crystal & space group & functional & ΔE$_{mix}$ vs. Pm$\bar{3}$m Cu$_4$N and Pm$\bar{3}$m Mn$_4$N [meV atom⁻¹] \\
\hline
Mn$_2$Cu$_2$N & P4/mmm, No. 123 & PET-OMat-S (machine-learned potential) & 189.7 \\